First-principles data

With PBEsol, we obtain for a neutral missing Se atom (site 1 of 2) in a sheet of BiHO₆Se₂ (30-atom host supercell) (remark: doubtful) an E_vac − E_VBM of 5.86 eV.

Calculations on the (001) surface of CsI2Br [Pnma] (14.5 Å film) with HSE06 yield an E_vac − E_VBM of 6.72 eV.

With HSE06, we obtain for the (100) surface of LaCuS2 [Pnma] (21.5 Å film) an E_vac − E_VBM of 5.82 eV.

Calculations on an isolated sheet of SSe₃Zr₂ [Pmn2₁] (2-layer slab) with r²SCAN+rVV10 (remark: doubtful) yield an E_vac − E_VBM of 5.99 eV.

Calculations on the (11-20) surface of Ga2Al2NP3 [R3m] (7.3 Å film) with r2SCAN yield an E_vac − E_VBM of 5.74 eV.

Calculations on an isolated sheet of C₆FeN₆Pb₂ [P3̄] (layer number N = 1) with LDA+U (remark: doubtful) yield an E_vac − E_VBM of 5.46 eV.

With HSE06, we obtain for the (100) surface plane of calcium ferrate(IV) [Pnma] (thickness t = 5.3 Å) an E_vac − E_VBM of 6.97 eV.

With MGGAC, we obtain for the CsI₂Li (001) surface [Immm] (thickness t = 8.6 Å) an E_vac − E_VBM of 6.21 eV.